Task: estimate the r²SCAN result for Y2Ni3CuGa4 (space group P-4m2).
Answer: ε_2 at 0.5 eV excluding the intraband (Drude) term 97, ε_2 at 0.75 eV excluding the intraband (Drude) term 44, ε_2 at 1 eV excluding the intraband (Drude) term 24, ε_2 at 1.25 eV excluding the intraband (Drude) term 16, ε_2 at 1.5 eV excluding the intraband (Drude) term 14 and ε_2 at 2 eV excluding the intraband (Drude) term 12

Q: What does r²SCAN give for ScCu4ZnAl2 (space group R-3m)?
A: The ε_2 at 0.5 eV excluding the intraband (Drude) term is 77, the ε_2 at 0.75 eV excluding the intraband (Drude) term is 40, the ε_2 at 1 eV excluding the intraband (Drude) term is 22, the ε_2 at 1.25 eV excluding the intraband (Drude) term is 19, the ε_2 at 1.5 eV excluding the intraband (Drude) term is 15 and the ε_2 at 2 eV excluding the intraband (Drude) term is 14.

Task: estimate the r²SCAN result for PdPtCuIn (space group Pmmm).
Answer: ε_2 at 3 eV excluding the intraband (Drude) term 11 and ε_2 at 5 eV excluding the intraband (Drude) term 6.2

Q: What does r²SCAN give for Sc3AuN (space group C2/c)?
A: The ε_2 at 0.5 eV excluding the intraband (Drude) term is 23, the ε_2 at 0.75 eV excluding the intraband (Drude) term is 14, the ε_2 at 1 eV excluding the intraband (Drude) term is 15, the ε_2 at 1.25 eV excluding the intraband (Drude) term is 17, the ε_2 at 1.5 eV excluding the intraband (Drude) term is 13 and the ε_2 at 2 eV excluding the intraband (Drude) term is 11.

Q: What does r²SCAN give for CaSc2Ga4 (space group Immm)?
A: The ε_2 at 3 eV excluding the intraband (Drude) term is 10 and the ε_2 at 5 eV excluding the intraband (Drude) term is 9.0.

Task: estimate the r²SCAN result for Ca4ZrNb3N8 (space group R-3m).
Answer: ε_2 at 3 eV excluding the intraband (Drude) term 7.9 and ε_2 at 5 eV excluding the intraband (Drude) term 4.1

Q: What does r²SCAN give for Ho4IrIn (space group F-43m)?
A: The ε_2 at 0.5 eV excluding the intraband (Drude) term is 82, the ε_2 at 0.75 eV excluding the intraband (Drude) term is 48, the ε_2 at 1 eV excluding the intraband (Drude) term is 40, the ε_2 at 1.25 eV excluding the intraband (Drude) term is 31, the ε_2 at 1.5 eV excluding the intraband (Drude) term is 24 and the ε_2 at 2 eV excluding the intraband (Drude) term is 14.

Task: estimate the r²SCAN result for PdPt6Ge (space group Fmmm).
Answer: ε_2 at 0.5 eV excluding the intraband (Drude) term 132, ε_2 at 0.75 eV excluding the intraband (Drude) term 91, ε_2 at 1 eV excluding the intraband (Drude) term 63, ε_2 at 1.25 eV excluding the intraband (Drude) term 54, ε_2 at 1.5 eV excluding the intraband (Drude) term 38 and ε_2 at 2 eV excluding the intraband (Drude) term 22

Task: estimate the r²SCAN result for Y3PtIn3Sn2 (space group P-62m).
Answer: ε_2 at 0.5 eV excluding the intraband (Drude) term 19, ε_2 at 0.75 eV excluding the intraband (Drude) term 14, ε_2 at 1 eV excluding the intraband (Drude) term 14, ε_2 at 1.25 eV excluding the intraband (Drude) term 21, ε_2 at 1.5 eV excluding the intraband (Drude) term 25 and ε_2 at 2 eV excluding the intraband (Drude) term 24

Task: estimate the r²SCAN result for SrCu6Ga4 (space group P-6m2).
Answer: ε_2 at 3 eV excluding the intraband (Drude) term 9.1 and ε_2 at 5 eV excluding the intraband (Drude) term 6.2

Task: estimate the r²SCAN result for CrMnFe2N (space group P4/mmm).
Answer: ε_2 at 0.5 eV excluding the intraband (Drude) term 32, ε_2 at 0.75 eV excluding the intraband (Drude) term 18, ε_2 at 1 eV excluding the intraband (Drude) term 21, ε_2 at 1.25 eV excluding the intraband (Drude) term 23, ε_2 at 1.5 eV excluding the intraband (Drude) term 18 and ε_2 at 2 eV excluding the intraband (Drude) term 19

Q: What does r²SCAN give for CaRh6GeAs3 (space group P-6m2)?
A: The ε_2 at 0.5 eV excluding the intraband (Drude) term is 47, the ε_2 at 0.75 eV excluding the intraband (Drude) term is 39, the ε_2 at 1 eV excluding the intraband (Drude) term is 25, the ε_2 at 1.25 eV excluding the intraband (Drude) term is 24, the ε_2 at 1.5 eV excluding the intraband (Drude) term is 24 and the ε_2 at 2 eV excluding the intraband (Drude) term is 20.

Q: What does r²SCAN give for La4Mg3Al (space group R-3m)?
A: The ε_2 at 3 eV excluding the intraband (Drude) term is 11 and the ε_2 at 5 eV excluding the intraband (Drude) term is 3.5.

Task: estimate the r²SCAN result for Rh2MoO6 (space group P4_2/mnm).
Answer: ε_2 at 3 eV excluding the intraband (Drude) term 6.1 and ε_2 at 5 eV excluding the intraband (Drude) term 6.0

Task: estimate the r²SCAN result for ZrPtH (space group P4/nmm).
Answer: ε_2 at 0.5 eV excluding the intraband (Drude) term 7.4, ε_2 at 0.75 eV excluding the intraband (Drude) term 6.1, ε_2 at 1 eV excluding the intraband (Drude) term 9.7, ε_2 at 1.25 eV excluding the intraband (Drude) term 9.9, ε_2 at 1.5 eV excluding the intraband (Drude) term 11 and ε_2 at 2 eV excluding the intraband (Drude) term 15

Task: estimate the r²SCAN result for Ba4Pd2O (space group I4/mmm).
Answer: ε_2 at 3 eV excluding the intraband (Drude) term 7.8 and ε_2 at 5 eV excluding the intraband (Drude) term 3.5

Q: What does r²SCAN give for Hf3TiFe4 (space group P4/mmm)?
A: The ε_2 at 0.5 eV excluding the intraband (Drude) term is 56, the ε_2 at 0.75 eV excluding the intraband (Drude) term is 32, the ε_2 at 1 eV excluding the intraband (Drude) term is 26, the ε_2 at 1.25 eV excluding the intraband (Drude) term is 25, the ε_2 at 1.5 eV excluding the intraband (Drude) term is 22 and the ε_2 at 2 eV excluding the intraband (Drude) term is 23.

Q: What does r²SCAN give for Rh2Se3 (space group P-31c)?
A: The ε_2 at 0.5 eV excluding the intraband (Drude) term is 35, the ε_2 at 0.75 eV excluding the intraband (Drude) term is 33, the ε_2 at 1 eV excluding the intraband (Drude) term is 29, the ε_2 at 1.25 eV excluding the intraband (Drude) term is 23, the ε_2 at 1.5 eV excluding the intraband (Drude) term is 22 and the ε_2 at 2 eV excluding the intraband (Drude) term is 17.

Q: What does r²SCAN give for Y2PdZn5 (space group Cmcm)?
A: The ε_2 at 3 eV excluding the intraband (Drude) term is 7.1 and the ε_2 at 5 eV excluding the intraband (Drude) term is 7.0.

Q: What does r²SCAN give for Nb14WPd (space group Cmmm)?
A: The ε_2 at 0.5 eV excluding the intraband (Drude) term is 126, the ε_2 at 0.75 eV excluding the intraband (Drude) term is 73, the ε_2 at 1 eV excluding the intraband (Drude) term is 49, the ε_2 at 1.25 eV excluding the intraband (Drude) term is 35, the ε_2 at 1.5 eV excluding the intraband (Drude) term is 28 and the ε_2 at 2 eV excluding the intraband (Drude) term is 25.

Q: What does r²SCAN give for Ag2ZnGa5 (space group C2/m)?
A: The ε_2 at 0.5 eV excluding the intraband (Drude) term is 140, the ε_2 at 0.75 eV excluding the intraband (Drude) term is 71, the ε_2 at 1 eV excluding the intraband (Drude) term is 55, the ε_2 at 1.25 eV excluding the intraband (Drude) term is 41, the ε_2 at 1.5 eV excluding the intraband (Drude) term is 38 and the ε_2 at 2 eV excluding the intraband (Drude) term is 24.

Task: estimate the r²SCAN result for La2Zn3Ga4Sn (space group P-4m2).
Answer: ε_2 at 3 eV excluding the intraband (Drude) term 18 and ε_2 at 5 eV excluding the intraband (Drude) term 7.5

Q: What does r²SCAN give for Ag5Zn6Al (space group Immm)?
A: The ε_2 at 3 eV excluding the intraband (Drude) term is 8.5 and the ε_2 at 5 eV excluding the intraband (Drude) term is 2.7.

Task: estimate the r²SCAN+rVV10 result for La2YBi3 (space group P-3m1).
Answer: ε_2 at 3 eV excluding the intraband (Drude) term 13 and ε_2 at 5 eV excluding the intraband (Drude) term 9.7